{"compound": "amorphous Si75Zr25 oxide", "method": "r²SCAN+rVV10", "remark": "a learned potential made the glass", "mean Born charge (O) [e]": -1.81, "mean Born charge (Si) [e]": 3.36, "mean Born charge (Zr) [e]": 4.36}